rSCAN gives MgCdPbZnSe4 (I-4, No. 82) (remark: doubtful: it includes the strain energy of another functional's geometry) an E_mix (ref. Mg2PbZnSe4 and Cd2PbZnSe4, both I-42m) of 0.304 meV/atom.